Task: estimate the PBEsol result for ZrScAg3Hg3 in Pm, #6.
Answer: energy of formation -0.2 eV per atom

Task: estimate the PBE result for MnCoAlIn in Imma, #74.
Answer: energy of formation 0.0 eV per atom

Q: What does PBE give for a two-dimensional (2D) nanosheet of C?
A: The lattice constant a is 2.465 Å and the height between the outermost atoms is 0.000 Å.

Q: What does PBE give for I substituting for Se (I_{Se}) in MgZn2S2Se in P3m1, #156 (biaxially strained by +1.5% in the ordered crystal's own (0001) plane, 1 out of 4)?
A: The lattice constant a is 4.040 Å, the lattice constant c is 9.877 Å, the mean distance from the doped site to its 4 nearest neighbours is 2.849 Å and the change in volume per atom is 2.404 %.

Task: estimate the vdW-DF result for a neutral vacant Ga site (Va_{Ga}) (site 2 of 4) in Ga4Te3Se in P3m1, #156 (32 atoms per supercell, pure elements as reference) (remark: doubtful: it includes the strain energy of another functional's geometry).
Answer: defect formation energy 1.6 eV

Task: estimate the PBE+D3(BJ) result for a (0001) slab of A-type Lu2O3 (thickness t = 17.2 Å).
Answer: calculated smallest direct gap 3.808 eV
Experimentally, bulk Lu2O3 (cubic, Ia-3) has a band gap of 5.8 eV.

Task: estimate the LDA result for a neutral vacant F site (Va_{F}) in cubic AlF3 (periodic cell with 32 atoms).
Answer: net spin moment of the cell 1 μB and largest spin moment on one atom 0.098 μB

Q: What does PBEsol give for a neutral vacant N site (Va_{N}) (site 2 of 8) in Si5GeN8 in Pm, #6 (periodic cell with 28 atoms)?
A: The mean outward shift of the defect site's first shell of neighbours is -0.089 Å and the largest shift of a host atom is 0.218 Å.

Q: What does r2SCAN give for a neutral vacant P site (Va_{P}) (next to 4 In) in AlIn5P2As3Sb in P1, #1 (periodic cell with 36 atoms)?
A: The mean outward shift of the defect site's first shell of neighbours is -0.254 Å and the largest shift of a host atom is 0.677 Å.

Task: estimate the PBE+D3(BJ) result for In2Ga6Te3Se5 in P3m1, #156.
Answer: lattice constant a 3.958 Å and lattice constant c 32.71 Å

Task: estimate the HSE06@PBE result for a two-dimensional (2D) nanosheet of In2SeS in R3m, #160 (number of layers: 4).
Answer: calculated smallest direct gap 1.394 eV

Q: What does PBEsol give for Pb substituting for Al (Pb_{Al}) in InGa2AlO6 in R3, #146 (substitution level 1/4)?
A: The net spin moment of the cell is 0.925 μB and the largest spin moment on one atom is 0.228 μB.

Q: What does PBEsol give for Pb substituting for Mo (Pb_{Mo}) in WMoSi4 in Fddd, #70 (substitution level 1/4)?
A: The substitution energy is 7.9 eV.

Task: estimate the LDA result for a (11-20) slab of NiZnGaBi in P3m1, #156 (thickness t = 6.1 Å).
Answer: calculated band gap 0.0 eV

Q: What does WC give for Hg substituting for Na in NaI in I4/mmm (under -1.2% of biaxial strain in the (001) plane, 1 in 16)?
A: The net spin moment of the cell is 0.926 μB and the largest spin moment on one atom is 0.394 μB.

Q: What does PBE+D3(BJ) give for NbSn2S3Se3 in P3m1, #156?
A: The density of states within about 0.4 eV of the Fermi level is 0.235 states/eV per atom.